zirconium nitride chloride, atomically thin sheet; LDA; electron affinity (EA) 5.05 eV
Sc<sub>3</sub>SbTe<sub>6</sub>, atomically thin sheet; PBEsol (remark: doubtful); electron affinity (EA) 4.90 eV
Ga4Te2SeS, sheet, +1% uniaxial strain along a shortest lattice vector; HSE06@PBE (remark: doubtful); electron affinity (EA) 3.79 eV
WSeTe, atomically thin sheet, ε<sub>biax</sub> = +1.2% in plane; r2SCAN; electron affinity (EA) 3.81 eV
BiSbTe<sub>3</sub>, atomically thin sheet, ε<sub>biax</sub> = +0.75% in plane; HSE06@PBE; electron affinity (EA) 4.21 eV
SnSSe, atomically thin sheet; HSE06@PBE (remark: doubtful); electron affinity (EA) 4.79 eV
LiAlCl4, sheet; PBEsol; electron affinity (EA) 2.94 eV
CdZnBr<sub>4</sub>, atomically thin sheet; MS2; electron affinity (EA) 3.27 eV